| Formula | Symmetry | Functional | Result |
|---|---|---|---|
| TiSc4N4 | I4/m | r2SCAN meta-GGA | volumetric mass density 4.26 g/cm³; energy above the lowest-energy combination of other phases 69 meV atom⁻¹; atomization energy per atom 6.32 eV/atom; DOS at E_F 0.34 per eV per atom |
| WRuO5 | P-1 | r²SCAN+rVV10 | average volume per atom 11.3 Å³/atom |
| HfCrO5 | C2/m | r²SCAN+rVV10 | ΔE_f -2.60 eV/atom |
| MoBiS3 | P-3 | r²SCAN+rVV10 | average volume per atom 22.5 Å³/atom |
| Ga2GeSb | Pm | r²SCAN+rVV10 | magnetization M 0.00 μ_B/atom |
| CrPtZnO3 | Cm | r²SCAN+U | calculated bandgap 0.00 eV |
| Al2Mo3C (111) | P4132 | r2SCAN meta-GGA | specific surface energy 2.32 J/m2 |
| In10B11 | Cm | the learned potential PET-MAD, at its own relaxed structure and not DFT's | MLIP-relaxed volume 17.77 Å³/atom; E_f (MLIP energies, MLIP-relaxed geometries) 0.178 eV/atom; machine-learned force field energy above the hull of competing phases at MLFF-optimised geometries 178 meV atom⁻¹ |